Computed values

formula, symmetry, method, result
LaY₂As₃, "P3̄m1, No. 164", r2SCAN+rVV10, plasma frequency 1.35 eV; rms Fermi velocity 5.06 ×10⁵ m/s; resistivity times mean free path 140 ×10⁻¹⁶ Ω m²
Y₃Cu₇Al₂, "R3̄m, No. 166", r2SCAN, absorption of a small sphere in water (400 to 700 nm) 28 μm²/μm³; absorption of a small sphere in water (700 to 1350 nm) 4.6 μm²/μm³